Calculated properties

At the HSE06 on r²SCAN geometries level, an In atom (bonded to 5 O at 2.08 to 2.19 Å) in a-InGaO (In:Ga = 1:2) (defect-free, melt-quenched sample 3) (remark: such values missed their lab check, which had only other elements; a learned potential made the glass) shows a QCC C_Q for In-115 of 217 MHz.
According to rev-vdW-DF2, an ordered monolayer of the sulfonic acid C6H6O3S (R-SO3H → RSO3* + ½ H2, R = phenyl) on bare Rh(111) substrate (grafting density 3.22 molecules/nm², 1 per simulation cell) (remark: this kind of calculation missed its lab check; such tilts were far too large) has a tail tilt angle θ from the surface normal of 3 degrees.
According to r²SCAN on r²SCAN+rVV10 geometries, a surface O atom (bonded to H and 2 Y; donating an H bond to O; 0.1 Å above the adsorbate-free surface's top heavy atom) beside reacted acetylacetone (enol) (split into C5H7O2 (on Y) and H (on O)) on bixbyite-phase Y2O3(111) after hydroxylation, with 3.1 OH/nm² in bridging positions (coverage = 0.52/nm2) (remark: other products may be lower) has an initial-state Bader charge of O (no core hole) of -1.40 e and a Bader charge of O with the core hole (hole charge included) of -0.83 e.
At the PBEsol (partly with r²SCAN force constants) + T-matrix and Boltzmann transport level, Li_C in 4H-SiC (polytype 4H, site C(k), defect charge +1, Li off-site after relaxation, similar to interstitial + adjacent vacancy, free-carrier scattering excluded, 1E20 defects/cm3) (remark: the same calculation in r2SCAN missed its lab check on dopants that give free carriers; the defect's scattering is probably a little low; from a small supercell, whose images affect the defect strongly; sensitive to a small gap between the defect's levels) shows a 300 K lattice thermal conductivity k⊥c of 129 W m-1 K-1 and a κph(300 K) along c of 121 W m-1 K-1.
According to DFT-r2SCAN, a nearest-neighbor H_i–Nb_W pair in 2H-WS2 [#194] (2H polytype, at the measured lattice, charge 0, atom: S with 2 W at 2.41 Å and 1 Nb at 2.43 Å, 2.4 Å from the defect) has a ground-state partial charge on sulfur from Bader analysis of -0.72 e and a Δq_Bader(S) relative to the pristine bulk of -0.04 e.
At the r²SCAN on HSE06 geometries level, Zr on Hf's site next to interstitial O in HfO2 [Pca21] (charge -1, spin 1/2, about C1 symmetry, nucleus: O with 3 Hf at 2.05 to 2.15 Å, 2.48 Å from the atom with the most spin) (remark: this charge is never the stable one; the electron may be partly the host's own; in a test radical the isotropic part was over 25% off the all-electron value) shows a ¹⁷O hyperfine coupling (Axx + Ayy + Azz)/3 of -7.73 MHz and an axial component of the ¹⁷O hyperfine tensor, (A∥ − A_iso)/2 of -6.30 MHz.
At the harmonic transition-state theory on optB88-vdW//rev-vdW-DF2 level, the reaction TaCl5* + Si* → TaCl4* + SiCl* on Si-terminated TaSi2(10-12) precovered with 11.8 Si per nm² (1.53 nm² cell) (remark: the same calculation in rev-vdW-DF2 missed its lab check on clean surfaces' barriers; a ligand has nearly left the adsorbed molecule; the surface itself rearranges; may be too fast, as any rise to the separated fragments isn't counted) shows a base-10 logarithm of the per-site forward rate constant in s⁻¹ at 200 °C and unit coverages of 5.7, a base-10 logarithm of the per-site forward rate constant in s⁻¹ at 300 °C and unit coverages of 6.9 and a base-10 logarithm of the per-site forward rate constant in s⁻¹ at 400 °C and unit coverages of 7.8.
According to DFT-PBEsol, Si diffusion along the coincidence interface of Mo(110) with Ta-terminated WC-type TaN(0001) (matched at 15:14 surface cells, rotated by 0.4°, TaN strained by 1.4% and -0.7%) (remark: the same calculation in r2SCAN missed its lab check; an idealized interface; may depend on the cell's width) has a change in diffusion activation energy from bulk to boundary (direction of lowest activation energy) of -0.08 eV and an activation energy in the easiest direction minus the bulk value, plus the segregation energy of -0.43 eV.
According to DFT-HSE06, oxygen vacancy in amorphous indium–magnesium oxide (In:Mg atomic ratio 5:1) (remark: a learned potential made the glass; not checked against measurements) has a standard deviation over sites of the lowest single-hop vacancy migration barrier, charge +2 of 0.30 eV.
At the HSE06-D3(BJ)//r²SCAN+rVV10 level, the reaction AsH3(g) + Cl* → AsH2* + HCl(g) (exchange with a surface group; the two bonds swap partners) at a surface Sn atom next to Ge on Cl-covered Ge(001)-2×1 (2.56 nm² cell) (remark: not checked against measurements) shows an activation barrier relative to the adsorbed state of 0.71 eV, a transition-state energy relative to the separated reactants of 0.43 eV, an activation energy of the reverse reaction starting from the adsorbed products of 0.74 eV and a ΔE‡_overall, largest rise from any state to a subsequent one, desorption step included of 0.71 eV.
At the HSE06 on r²SCAN geometries level, a Ga atom (bonded to 4 O at 1.84 to 1.92 Å) (the higher in coupling of 2 such) in amorphous 2:3:1 indium-gallium-zinc oxide (defect-free, melt-quenched sample 6) (remark: such values missed their lab check; a learned potential made the glass) shows a quadrupole interaction constant C_Q of the ⁷¹Ga nucleus of 22.8 MHz.
According to DFT-r2SCAN, an O atom (bonded to 3 In; 3.56 Å from the defect) at an O vacancy with one H 2.8 Å away (charge -1; as H on metal; the missing O was bonded to 4 In; the metals nearest to the vacant site are In at 1.8 Å, In at 2.1 Å, In at 2.1 Å, In at 2.6 Å and In at 3.7 Å) in amorphous In2O3 (remark: such values missed their lab check; a learned potential made the glass; it may ionize in a larger cell; metals trap two of the electrons, and in HSE06 such forms are almost never as stable as charge +1) has an electric quadrupole coupling constant C_Q of the O-17 nucleus of 4.64 MHz and an EFG asymmetry parameter η of 0.58.
According to r²SCAN+rVV10, the band of the Ge-H stretch of GeH bonded to three Si (one mode per cell) at the reacting site after the step H2O(g) → OH* + H* (at the two atoms of one dimer (bare Si and bare Ge)) on Si(001)-(2×1) slab with the remaining surface sites passivated by hydrogen (2.4 nm² per periodic cell) (remark: the product may have lower forms) has a vibrational frequency in the harmonic approximation of 2079 cm⁻¹, a fundamental frequency in the Morse oscillator model of 1999 cm⁻¹ and a harmonic wavenumber after deuteration (H → D) of 1480 cm⁻¹.
According to r²SCAN+rVV10, a W atom (in C5O5W; bonded to 5 C, and to Ge of the surface) of reacted W(CO)6 (split into C5O5W (on Ge) and CO (on Ge)) on bare Ge(100) in the p(2×2) buckled-dimer reconstruction (coverage = 0.78/nm2) (remark: other products may be lower) has a distance from W to its nearest bonded C neighbour of 2.00 angstrom, a longest W–C bond length of 2.04 angstrom, a d(W–Ge_surf) of 2.64 angstrom and a vertical distance above the highest heavy atom of the adsorbate-free surface of 2.2 angstrom.
According to rev-vdW-DF2, an ordered monolayer of the phosphonic acid C11H26NO3P (R-PO(OH)2 → RPO3H* + ½ H2, R = 11-aminoundecyl) on bare Au(111) (3.43 molecules per nm², 1 per cell) (remark: this kind of calculation missed its lab check; without the herringbone reconstruction) has a molecular layer thickness, taken as the vertical distance from the uncoated surface's top atom to the layer's top atom, H not counted of 12.2 angstrom.
According to LAK on r²SCAN geometries, an O atom (bonded to 2 In and 2 Zn; 2.96 Å from the defect) at an O vacancy holding two H (charge 0; as two H on metals; the missing O was bonded to 1 In and 2 Zn; nearest metals Zn at 1.9 Å, In at 2.1 Å, Zn at 2.1 Å, Zn at 2.8 Å and Zn at 3.0 Å) in amorphous 5:1:6 indium-gallium-zinc oxide (remark: such values missed their lab check; a learned potential made the glass; includes a lasting rearrangement of the glass) has an electric quadrupole coupling constant C_Q of the O-17 nucleus of 3.84 MHz.
According to r²SCAN ΔSCF on r²SCAN+rVV10 geometries, a C atom (in C4H12NSi; bonded to 3 H and N; C-N 1.46 Å) of reacted SiMe2(NMe2)2 (split into C4H12NSi (on Ta) and C2H6N (on Ta)) on bare θ-TaN(0001), ending in Ta (coverage = 1.12/nm2) (remark: its lab check passed, but had no case like this; the surface is metastable, as it has a lower form; other products may be lower) has a binding energy of the C 1s photoemission line (zero at the Fermi level, calibrated using one measured line) of 285.76 eV.
According to optB86b-vdW on r²SCAN geometries, Al migration by the vacancy mechanism in Ni2Si [Pnma] (on Ni's site, paired with a vacancy of Ni, axes b < a < c) (remark: not checked against measurements) has a vacancy–solute binding energy, positive for attraction of 0.20 eV.
At the r²SCAN + one-dimensional multiphonon theory with HSE06 coupling level, C_i in monoclinic ZrO2 [#14] (total magnetization (μB): 1 for q = -1, 0 for q = -2, metastable minimum for q = -1) (remark: one charge is never the lowest (negative U); the host also self-traps holes; from an extrapolated curve; other routes probably dominate; such values missed their lab check badly, and real capture can be far faster) shows a σp(T = 300 K) for direct multiphonon capture of a hole at a defect of charge -2 of 1.2e-19 cm².
According to DFT-r2SCAN, an O atom (bonded to 1 In, 1 Ga and 1 Zn at 1.81 to 2.11 Å) (the lower in coupling of 2 such) in amorphous In-Ga-Zn oxide (In:Ga:Zn = 1:2:1) (defect-free, quenched sample 7) (remark: such values missed their lab check; a learned potential made the glass) has an electric quadrupole coupling constant C_Q of the O-17 nucleus of -3.63 MHz and an EFG asymmetry parameter η of 0.50.
At the LC-ωPBE-D3(BJ)/SMD//B3LYP-D4 with no outer waters level, the aqueous equilibrium [Ce(C2H5NO2)(OH)(H2O)5]³⁺ + C2H4NO2⁻ ⇌ [Ce(C2H5NO2)2(OH)2(H2O)4]²⁺ (ligand, in any protonation state: glycinate) (remark: the same calculation in ωB97M-V/SMD missed its lab check; the method's mean absolute error on like measurements is 10.4 log units) shows a log10 K_assoc at T = 25 °C of 13.0.
At the DD-RSH-CAM level, Bi on Mo's site in 2H-MoTe2 [P63/mmc] (remark: this method missed its lab check) shows a highest stable charge state of 1 e and a lowest stable charge state of -2 e.
At the DFT-r2SCAN level, Ni_Al at a c-type screw threading dislocation in AlN [#186] (b = [0001], u = [0001], lowest-energy core of those found, linear defect density 1/(10.0 Å)) shows a dNN(Ni) at the dislocation core, q = -1 of 1.92 angstrom, a q_Löwdin(Ni) at the dislocation core, defect charge q = -1 of 0.94 e, a separation between the most favourable binding site and the centre of the dislocation core in charge state -1 of 1.5 angstrom and an excess Voronoi volume of its most stable site in the clean dislocation core, for charge state -1 of 3.8 %.
At the DFT-r2SCAN level, polar orthorhombic (Pca21) Hf0.5Zr0.5O2 with Y on 3.12% of the cation sites and P on 3.12% of the cation sites (stress-free, one quasi-random Hf15Zr15YPO64 cell) (remark: not checked against measurements) shows a mean electronic dielectric constant of 4.77.
According to HSE06 ΔSCF on r²SCAN geometries, a Ga atom (neighbours O at 1.80, 1.87 and 1.88 Å; H at 1.61 Å; nearest metal Zn at 2.88 Å; 1.61 Å from the defect) at interstitial H (charge -1; as H on metal; nearest metals Ga at 1.6 Å, In at 2.1 Å, In at 2.9 Å, Zn at 3.4 Å and Ga at 3.7 Å) in amorphous 2:1:3 indium-gallium-zinc oxide (remark: not checked against measurements; a learned potential made the glass; usually not the lowest form at this charge; includes a lasting rearrangement of the glass; without the cell's charged background, about 0.2 eV higher per unit of positive charge) has a ΔEB(Ga 2p) with respect to the pristine-film Ga average of 0.29 eV.
According to DFT-HSE06, a nearest-neighbor P_In–C_P pair in ZB InP (charge 0, spin 1/2, about Cs symmetry, nucleus: P with 4 In at 2.56 to 2.57 Å, 4.33 Å from the atom with the most spin) (remark: the isotropic part lacks core polarization) has a ³¹P isotropic hyperfine interaction a_iso of 88.5 MHz and an anisotropic part of the ³¹P hyperfine tensor, (A∥ − a_iso)/2 of 8.04 MHz.
At the DFT-PBEsol level, Ni replacing W at the (211) twin in C11b-structured WSi2 (solute coverage of one atom per 0.85 nm²) (remark: not checked against measurements) shows a free-surface minus interface segregation energy per solute atom (Rice-Wang, negative = embrittling), with the most stable site on either fracture surface of -1.78 eV.
At the HSE06 on r²SCAN geometries level, an O atom (bonded to 2 In and 1 Ga; 3.54 Å from the defect) at an O vacancy holding one H (charge -1; as H on metal; the missing O was bonded to 1 In and 2 Ga; nearest metals Ga at 1.3 Å, Ga at 2.0 Å, In at 2.2 Å, Ga at 3.5 Å and Ga at 3.6 Å) in a-InGaO (In:Ga = 1:5) (remark: such values missed their lab check; a learned potential made the glass; metals trap two of the electrons, and in HSE06 such forms are almost never as stable as charge +1) shows an electric quadrupole coupling constant C_Q of the O-17 nucleus of 1.93 MHz.
At the DFT-PBEsol level, TiSi2 [#180] (C40, [01-10](0001) shear, all other σij = 0) (remark: not checked against measurements) shows an engineering shear strain at peak shear stress of 24.5 %.
According to DFT-r2SCAN, a nearest-neighbor H_i–Li_Mg pair in MgO [#225] (charge 0, Cs symmetry, atom: the defect's H, with 1 O, 1 Li and 1 Mg as neighbours) has a H...O separation to the closest acceptor toward which the O-H bond is directed of 2.02 angstrom, a donor–acceptor distance d(O···O) for the closest acceptor faced by O–H of 2.93 angstrom and a θ(O-H...O) to the closest acceptor in front of the O-H bond of 154 degrees.
At the HSE06 ΔSCF on r²SCAN geometries level, a Zn atom (neighbours O at 1.90, 1.97, 2.01 and 2.15 Å; nearest metal Zn at 2.70 Å; 2.72 Å from the defect) at an O vacancy (charge +2; the missing O was bonded to 4 Zn; nearest metals Zn at 1.7 Å, Zn at 2.4 Å, Zn at 2.7 Å, Zn at 2.9 Å and In at 3.1 Å) in a-InZnO (In:Zn = 1:5) (remark: not checked against measurements; a learned potential made the glass; includes a lasting rearrangement of the glass; without the cell's charged background, about 0.2 eV higher per unit of positive charge) shows a ΔEB(Zn 2p) with respect to the pristine-film Zn average of 0.73 eV.
According to DFT-r2SCAN, an O atom (bonded to 1 In and 2 Ga at 1.82 to 2.22 Å) in a-InGaO (In:Ga = 1:1) (defect-free, melt-quenched sample 6) (remark: such values missed their lab check; a learned potential made the glass) has an electric quadrupole coupling constant C_Q of the O-17 nucleus of 4.79 MHz and an EFG asymmetry parameter η of 0.71.